With r²SCAN+rVV10, we obtain for the band of the antisymmetric N-H stretch of weakly hydrogen-bonded NH2 bonded to Si (3 modes per cell) at the reacting site before the step N-H* + Mo(NtBu)2(NMe2)2 → N-Mo(NtBu)2(NMe2)* + HNMe2 on β-Si<sub>3</sub>N<sub>4</sub>(0001) covered with NH<sub>2</sub> (6.0 nm⁻²) and NH (6.0 nm⁻²) (cell area 1.5 nm²) (remark: not checked against measurements) an infrared intensity (per cell, field normal to the surface) of 11 km/mol.

With r²SCAN+rVV10, we obtain for one F atom on free-standing graphene with a trivacancy (saddle-point configuration for penetration) a net spin moment of 0.00 μB.

With r²SCAN+rVV10, we obtain for a short-circuited Ru(0001)/wurtzite AlN(0001)/Ru(0001) capacitor (8 cation planes thick, hcp Ru strained to fit the film, abrupt single-domain model, with 1 N added for each outermost cation at its top interface, polarized away from the top interface) (remark: not checked against measurements) an out-of-plane zero-field polarization of the structure in the film's middle (counted from the layered hexagonal structure) of 134.7 μC/cm², an electric displacement field in the film's middle of 134.4 μC/cm², an out-of-plane strain in the film's middle (relative to the bulk at the same in-plane lattice) of -0.1 % and a mean out-of-plane polar cation-anion offset in the bulk of 0.59 Å.

Calculations on gaseous InMe(dmp) (name: (3-dimethylaminopropyl)(methyl)indium) with G0W0@ωB97X-D3(BJ)//ωB97X-D3(BJ) (remark: not checked against measurements) yield a binding energy of occupied level 1 (counted from the highest, with levels of like energy grouped) of 6.0 eV, a binding energy of occupied level 2 (counted from the highest, with levels of like energy grouped) of 8.1 eV, a binding energy of occupied level 3 (counted from the highest, with levels of like energy grouped) of 8.5 eV, a binding energy of occupied level 4 (counted from the highest, with levels of like energy grouped) of 9.4 eV, a binding energy of occupied level 5 (counted from the highest, with levels of like energy grouped) of 9.6 eV and a binding energy of occupied level 6 (counted from the highest, with levels of like energy grouped) of 11.5 eV.